First-principles data

amorphous Mg45Hf31Zr24 oxide | r²SCAN+rVV10 (remark: a learned potential made the glass) | density: 6.093 g/cm³ | Young's modulus: 139 GPa | mean coordination of the cations: 5.69 | mean bond length: 2.078 Å | formation energy: -3.41 eV/atom
glassy Fe62B22Ta8W8 | r2SCAN (remark: a learned potential made the glass) | density: 9.779 g/cm³ | mean coordination: 12.0 | mean bond length: 2.515 Å | formation energy: 0.0630 eV/atom
Se67Sb23Ge10 glass | r²SCAN+rVV10 (remark: a learned potential made the glass) | density: 4.813 g/cm³ | Young's modulus: 18.0 GPa | mean coordination: 2.55 | mean bond length: 2.535 Å | formation energy: -0.156 eV/atom
amorphous Al52Lu40Zr8 oxide | r²SCAN+rVV10 (remark: a learned potential made the glass) | density: 6.105 g/cm³ | Young's modulus: 135 GPa | mean coordination of the cations: 5.30 | mean bond length: 2.040 Å | formation energy: -3.48 eV/atom
Hf0.89Al0.11O0.91N0.69 glass | r²SCAN+rVV10 (remark: a learned potential made the glass) | density: 9.399 g/cm³ | Young's modulus: 173 GPa | mean coordination of the cations: 5.68 | mean bond length: 2.106 Å | formation energy: -2.77 eV/atom
Te71Sb16S7Ge6 glass | r²SCAN+rVV10 (remark: a learned potential made the glass) | density: 5.608 g/cm³ | Young's modulus: 20.9 GPa | mean coordination: 2.47 | mean bond length: 2.784 Å | formation energy: 0.0325 eV/atom
amorphous Fe54Ni34P12 | r2SCAN (remark: a learned potential made the glass) | density: 7.719 g/cm³ | mean coordination: 12.3 | mean bond length: 2.530 Å | formation energy: -0.0738 eV/atom
glassy Ir20Ta80 | r2SCAN (remark: a learned potential made the glass) | density: 17.11 g/cm³ | mean coordination: 12.7 | mean bond length: 2.955 Å | formation energy: -0.166 eV/atom